β-Ga2O3, Fe_Ga–Cl_O pair, charge +1, spin 5/2, on the O site with 3 Ga at a mean 1.91 Å and the Ga site with 6 O at a mean 2.00 Å, about C1 symmetry, nucleus: Cl with 2 Ga at 2.27 to 2.40 Å and 1 Fe at 2.40 Å, part of the defect, 2.4 Å from the atom with the most spin | DFT-HSE06 (remark: the isotropic part lacks core polarization; in a test radical the isotropic part was over 25% off the all-electron value) | smallest-magnitude principal component of A(³⁵Cl): 4.79 MHz | ³⁵Cl A-tensor eigenvalue with the middle absolute value: 4.98 MHz | ³⁵Cl A-tensor eigenvalue with the largest absolute value: 12.3 MHz